Simulation summary

According to r2SCAN, Nb4ScS8 (#194) has an average atomic basin volume of scandium from Bader analysis of 10.3 Å3, an average atomic basin volume of niobium from Bader analysis of 13.2 Å3 and an average atomic basin volume of sulfur from Bader analysis of 23.6 Å3.
At the r2SCAN level, Y4Ge5Si2 (P2/m) shows a free-carrier plasma frequency of 3.64 eV, an rms Fermi velocity ⟨v_F²⟩^(1/2) of 6.19 ×10⁵ m/s, a ρ_0λ product of 24.6 ×10⁻¹⁶ Ω m², a smallest principal plasma frequency of 2.78 eV, a largest intraband plasma frequency of 4.56 eV and a product of resistivity and electron mean free path along the most favourable axis of 16.7 ×10⁻¹⁶ Ω m².